| Formula | Case | Functional | Remark | Result |
|---|---|---|---|---|
| Zn₂SnO₄ (P₄₁₂₂) with 6.25% of the Sn atoms replaced by Sb (7.7×10²⁰ cm⁻³) | periodic array of neutral dopants, at the undoped r2SCAN lattice, no spin-orbit coupling | DFT-r2SCAN | the same calculation in HSE06 missed its lab check | rise of the absorption edge (undoped host with as many electrons in rigid bands) 0.963 eV; optical effective mass (undoped host with as many electrons in rigid bands) 0.399 m_e; unscreened plasma energy (undoped host with as many electrons in rigid bands) 1.63 eV |
| GaSb (F-43m) with Be on 3.12% of the Ga sites (5.5×10²⁰ cm⁻³) | periodic array of neutral dopants, at the undoped r2SCAN+rVV10 lattice, no spin-orbit coupling | DFT-r2SCAN | the same calculation in HSE06 missed its lab check | rise of the absorption edge (undoped host with as many holes in rigid bands) 0.487 eV; optical effective mass (undoped host with as many holes in rigid bands) 0.320 m_e; unscreened plasma energy (undoped host with as many holes in rigid bands) 1.54 eV |
| InAs:Ca (F-43m, N_Ca = 5.6×10²⁰ cm⁻³, 3.12% of In sites) | periodic array of neutral dopants, at the undoped r2SCAN+rVV10 lattice, no spin-orbit coupling | TASK on r²SCAN geometries | the same calculation in HSE06 missed its lab check | rise of the absorption edge 0.449 eV; optical effective mass of the holes 0.536 m_e; unscreened plasma energy 1.20 eV |
| Ce_Zn-doped MgZnO₂ (Pmc21) at 12.5% site fraction, 2.6×10²¹ Ce/cm³ | ordered alloy, periodic array of neutral dopants, at the undoped r2SCAN lattice, no spin-orbit coupling | HSE06 on r²SCAN geometries | this method missed its lab check | rise of the absorption edge (undoped host with as many electrons in rigid bands) 1.617 eV; optical effective mass (undoped host with as many electrons in rigid bands) 0.575 m_e; unscreened plasma energy (undoped host with as many electrons in rigid bands) 2.52 eV |